Simulation summary

AsKSr (Pnma, #62) was studied in r²SCAN+rVV10, where its calculated Kane parameter E_p for the transition across the lowest direct bandgap equals 0.00 eV and its calculated offset of the absorption edge above E_g equals 0.23 eV.